Compound	Space group	Theory	Electronic DOS in a window of about ±0.4 eV centered on the Fermi energy [states/eV per atom]
C6GePbSi6Sn2	Pm	PBEsol	0.166